Crystal	Space group	Theory	Real part of the relative permittivity at 633 nm	Dielectric loss factor ε″ at 633 nm wavelength
Mg3Y2Sr	P4/mmm, #123	r2SCAN	-3.4	13
Ru5Hf4Y	P4/mmm, #123	r2SCAN	3.0	24